{"formula": "wurtzite AlN", "sg": "P63mc", "case": "-1.6% biaxial strain in the (10-10) plane", "xc": "DFT-PBE", "static dielectric constant": 9, "experiment": "unstrained AlN (wurtzite, P63mc): static permittivity = 8.5 (approximate)"}